Q: What does r2SCAN give for SrAg2SnGe [Imm2]?
A: The density is 7.052 g/cm³, the mean distance to the nearest neighbour is 2.806 Å, the lattice constant a is 4.264 Å, the lattice constant b is 4.536 Å, the lattice constant c is 12.05 Å and the mean distance from the Sn site to its 4 nearest neighbours is 2.796 Å.